Computed values

formula & case & theory & remark & activation barrier from the adsorbed reactant [eV] \\
\hline
reaction MoCp(CO)2(NO)* → MoCp(CO)(NO)* + CO* on Mo(110) precovered with 1.1 (Cp) per nm² & supercell area of 1.75 nm² & optB88-vdW//rev-vdW-DF2 & the same calculation in rev-vdW-DF2 missed its lab check on clean surfaces' barriers; it may split as it lands; the barrier may be too high, as the path starts above the reactants' lowest state & 0.72 \\
BHOH(a) → BH(a) + OH(a) on the ruthenium (0001) surface & - & rev-vdW-DF2 & this method missed its lab check; a bond is so stretched that an adsorbate may be little more than its pieces & 1.70 \\